Simulation summary

Within r2SCAN+rVV10, TaHgS2 (P-6m2, hexagonal) is found to have a volume of 21 Å³ per atom.

Be7Os2Si2B (R3m, rhombohedral) was studied in phonons alone in r2SCAN, at 300 K, where its mean free path of electrons at 300 K in r2SCAN equals 5.1 nm.